compound & symmetry & case & functional & ideal tensile strength [GPa] & tensile strain at the peak stress [%] \\
\hline
IrPd$_{6}$Pt$_{9}$P$_{2}$ & C2/m, No. 12 & along: 0 0 1 & r2SCAN & 4.6 & 9 \\